Computed values

SmRu2Be2 in Fddd, no spin by r2SCAN meta-GGA → ΔHf -0.12 eV per atom
spinel CdIn2O4 in Fd-3m, cubic by r2SCAN+rVV10 → calculated energy gap 1.56 eV
Co2Ni3P3Ru in Amm2, orthorhombic by r2SCAN meta-GGA (remark: the magnetic order is undecided) → total magnetic moment per atom 0.00 μB per atom
CoSi2–Si junction (A orientation, doping density 3 × 10²⁰ cm⁻³, B fraction 2/3 in plane 2) by VASP (PBE) → n-type barrier height φBn 0.528 eV, Fermi-level depth (in the slab's own bands) 0.00 eV, common logarithm of the p-contact specific contact resistance -9.12 Ω cm²
Cl4Li2Mg in Fd-3m, cubic by r2SCAN meta-GGA → theoretical density 2.09 g/cm³, energy above the lowest-energy combination of other phases 38 meV atom⁻¹, atomisation energy per atom 3.51 eV per atom
LiMoO2 in C2/m, monoclinic by r2SCAN+U → Js 0.00 T, energy of the lowest non-ferromagnetic order relative to the ferromagnetic state -220 meV per magnetic atom
Rh2InSn2 in P-3m1 by r2SCAN meta-GGA → total magnetic moment per atom 0.00 μB per atom
CaF6Mg2 in P-31m, trigonal by HSE06 hybrid DFT → total magnetic moment per atom 0.00 μB per atom
Mg dopant in Al16Ga20N36 by VASP (HSE06 on PBE+U geometries) → level position in the gap, Et − E_VBM 0.4691 eV, barrier to non-radiative hole capture 0.000716 eV, log10 hole capture coefficient -4.76 cm³/s, temperature of the DLTS peak 191 K
YSc(PO4)2 in I-4m2 by r2SCAN meta-GGA → calculated energy gap 4.79 eV
Pd3Au/Pt(111) under +2% strain at 250 °C by VASP (RPBE) → lowest second-layer exchange energy 0.06 eV, energy of CO adsorption -1.44 eV, ν(M–CO) of atop CO 440 cm⁻¹, atop CO C-O stretch 2066 cm⁻¹
AgTe2Y in P-421m, tetragonal by HSE06 hybrid DFT → calculated energy gap 1.46 eV
NP-LaPdSn by DFT (PBEsol) → ΔHf -0.93 eV per atom
BaCaTi2O6 in R3m by HSE06 hybrid DFT → calculated energy gap 3.87 eV
PdV2Se6 in C2/m by r2SCAN+rVV10 → total magnetic moment per atom 0.00 μB per atom
Cu2O4S in Fddd, orthorhombic by HSE06 hybrid DFT → calculated direct band gap 3.07 eV